According to PBEsol, HfTeH2 [R3m] has a compression modulus of 99 GPa.

According to PBEsol, VIrCo [P63/mmc] (-1.5% biaxial strain in the (0001) plane) (remark: without LO-TO splitting) has a top zone-centre optical mode of 330 cm⁻¹.